According to DFT (r2SCAN), the (100) surface of In4GaN5 [Cmc21] has a surface energy of 1.54 J/m².